Simulation summary

* Ba2PdMoTe4 in P1: r²SCAN ΔHf -1.16 eV atom⁻¹
* tetragonal Ti3PtP2 in P-4m2: r2SCAN+rVV10 ΔHf -1.06 eV atom⁻¹
* triclinic In23C40F37 in P1: r2SCAN+rVV10 ΔHf -1.37 eV atom⁻¹
* rhombohedral Ba4Ag2PbBi2Po2Te4 in R-3m: r2SCAN+rVV10 ΔHf -1.10 eV atom⁻¹
* trigonal SrSc2TiS6 in P-31m: r²SCAN ΔHf -2.04 eV atom⁻¹
* tetragonal TiCu3P2 in P4/mmm: r2SCAN+rVV10 ΔHf -0.21 eV atom⁻¹
* orthorhombic YZr4O3N3I4 in Pmm2: r2SCAN+rVV10 ΔHf -2.26 eV atom⁻¹
* triclinic Rb4NaGeO3(NH)(NH2) in P-1: r²SCAN ΔHf -1.05 eV atom⁻¹
* hexagonal Y5C in P-6m2: r²SCAN ΔHf -0.02 eV atom⁻¹
* trigonal Zn3CoTe5 in P3: r2SCAN+rVV10 ΔHf -0.38 eV atom⁻¹
* monoclinic InGeO in P21/m: r²SCAN ΔHf -0.98 eV atom⁻¹
* cubic CsFeO2 in P213: r2SCAN+U ΔHf -1.78 eV atom⁻¹